First-principles data

Q: What does MACE-MPA-0 (machine-learned potential) give for CoNiSi2 (space group Pmc21, orthorhombic) (pressurized to 3 GPa)?
A: The volume is 11.7 Å³/atom.